Within HSE06-D3(BJ)//r2SCAN+rVV10, the reaction HfCl4 → HfCl3* + Cl* at a full inhibitor layer of dichlorodimethylsilane (bound by SiMe2Cl2 + H* → SiC2H6Cl* + HCl; 3.3 per nm²), less one molecule per cell, on a-HfO2 (6.7 OH/nm²) (in-plane cell area 1.19 nm²) (remark: not checked against measurements; one patch of a glass that a learned potential made) is found to have a reaction energy from the separated reactants to the adsorbed products of -1.44 eV.
The reaction C5HF6O2* + H2 → Hhfac + H* at a full inhibitor layer of hexafluoroacetylacetone (enol) (bound by Hhfac → C5HO2F6* + ½ H2; 2.8 per nm²) on bare TiN(100) surface (lateral cell area 1.78 nm², under 10 Pa of gas) was studied in transition-state theory on r2SCAN+rVV10 (remark: this method missed its lab check on layers' densities and losses; a higher saddle may lie on the way; an unconfirmed saddle; an upper limit; its electronic state is in doubt; other bonds change too; the loss may only thin the layer), where its log₁₀ of the net reaction rate per surface site (s⁻¹) at 150 °C, side reactions ignored equals -24.2, its log₁₀ of the net reaction rate per surface site (s⁻¹) at 250 °C, side reactions ignored equals -17.7, its log₁₀ of the net reaction rate per surface site (s⁻¹) at 350 °C, side reactions ignored equals -13.4 and its log₁₀ of the net reaction rate per surface site (s⁻¹) at 450 °C, side reactions ignored equals -10.3.
The reaction Mo(CO)6 → Mo(CO)5* + CO* at a full inhibitor layer of 1-octanethiol (bound by OctSH → C8H17S* + ½ H2; 6.1 per nm²) on clean W(110) surface (lateral cell area 1.48 nm², under 10 Pa of gas) was studied in transition-state theory on rev-vdW-DF2//r2SCAN+rVV10 (remark: not checked against measurements; from a constrained structure, not a true saddle; the final products' energy is unknown; the inhibitors move aside, over an unknown barrier; the top may be a constrained point on the way into the layer; with estimated vibrations), where its log₁₀ of the net reaction rate per surface site (s⁻¹) at 150 °C, side reactions ignored equals -64.0, its log₁₀ of the net reaction rate per surface site (s⁻¹) at 250 °C, side reactions ignored equals -52.3 and its log₁₀ of the net reaction rate per surface site (s⁻¹) at 350 °C, side reactions ignored equals -44.3.
The reaction Ru(tmm)(CO)3 → C7H5O3Ru* + H* (by C-H scission; Ru(tmm)(CO)3 = tricarbonyl(trimethylenemethane)ruthenium) at a full inhibitor layer of 1-octanethiol (bound by OctSH → C8H17S* + ½ H2; 5.7 per nm²) on clean Ru(0001) surface (in-plane cell area 1.57 nm²) was studied in rev-vdW-DF2//r2SCAN+rVV10 (remark: not checked against measurements; from a constrained structure, not a true saddle; the inhibitors move aside, over an unknown barrier), where its saddle-point energy relative to the isolated reactants equals 5.35 eV, its activation barrier relative to the adsorbed state equals 5.61 eV and its inhibitor-induced shift in transition-state energy (inhibited minus uninhibited surface, each at its best site) equals 8.39 eV.